* strontium nickel oxide SrNi₄O₈ [R3̄m]: r2SCAN+U energy lowering from the most stable collinear to a spiral spin structure 0.0 meV per magnetic atom, magnitude of the spin-spiral wave vector q 0 ° per nm, angular deviation δθ from collinearity for the nearest twisted spin pair in the magnetic spiral 0.00 °, fraction of the spin-twist energy cost canceled by competing exchange interactions 0.00 %